Simulation summary

formula	symmetry	case	functional	remark	EA [eV]
GaTe	R-3m	sheet, 2 layers	r²SCAN+D3(BJ)	-	3.9
Si2CSn	Fmm2, orthorhombic	(100) slab, 12.8 Å film	r²SCAN+SOC	-	4.1
InAlO3	R3c, rhombohedral	(11-20) slab, 10.3 Å film	r²SCAN	-	4.4
CsKNa2Te2	P-3m1, trigonal	(10-10) slab, 18.5 Å film	SCAN	-	2.5
Na3Ba3As2Bi	-	slab model of the (10-10) surface, about 7 Å thick (on the ordered crystal's own axes), with Ca for the outermost Ba	HISS	-	2.5
HgTl4S2	P-1, triclinic	(100) slab, 15.5 Å film	HISS+SOC	-	3.3
RaAgSF	P4/nmm, tetragonal	(100) slab, 8.6 Å film	TASK	-	1.1
NaIBr2	P6_3/mmc, hexagonal	(11-20) slab, 4.6 Å film	r²SCAN	-	4.5
YScCS	P63mc	(11-20) surface, 7.1 Å film	r²SCAN	-	2.5
Ga5PSb4	Imm2	(100) surface, 6.3 Å film	r²SCAN	-	4.6
NiRhF6	P312, trigonal	(11-20) slab, 9.5 Å film	HSE	doubtful	8.5
CuHg2BS4	I-4, tetragonal	(100) slab, 13.6 Å film	GGA-PBEsol	-	5.2
Ag3AsSe4	Pmn21	(100) surface, 15.9 Å film	GGA-PBEsol	-	4.5
V2AgO6	P-1	(100) surface, 10.4 Å film	HISS	doubtful	6.0
BaCaS2	P6_3/mmc, hexagonal	(11-20) slab, 8.3 Å film	GGA-PBEsol	-	1.8
SiSn	P-3m1, trigonal	(10-10) slab, 14.7 Å film, hydrogen-capped	HSE	-	3.5
diindium pentatelluride (In2Te5)	C2/m, monoclinic	nanosheet, 3 layers	HSE06+D3	-	3.8
Ge2SeTe	P2_1/m, monoclinic	nanosheet, 1 layer	HSE	-	3.5
MgBiO3	R-3	(11-20) surface, 8.4 Å film	r²SCAN+D3(BJ)-ATM	-	4.9
In3Ga3SeTe5	Cm	sheet, 2 layers	DFT-LDA	doubtful	3.9
Sr2Cu2ZnO2S2	I4/mmm, tetragonal	(100) slab, 7.9 Å film	MS-PBEl	-	3.1
Sr2OTe	Cmcm, orthorhombic	(110) slab, 4.1 Å film	HSE	-	1.8
HgZn2Te3	P3m1, trigonal	(11-20) slab, 4.4 Å film	DFT-LDA	-	3.4
Ca2MnI6	P-31m, trigonal	nanosheet, 1 layer	HSEsol	-	2.9